ferroelectric orthorhombic hafnium(IV) oxide, zirconium dopant on a hafnium site (ZrHf)
functional: DD-RSH-CAM
shortest Zr–O bond length, q = 0: 2.03 angstrom
off-center displacement of Zr (charge state 0): 0.01 angstrom
shortest Zr–O bond length, q = -4: 2.08 angstrom
off-center displacement of Zr (charge state -4): 0.47 angstrom